Simulation summary

[RPBE] spinel LiTi2O4: ΔE_f = -2.70 eV atom⁻¹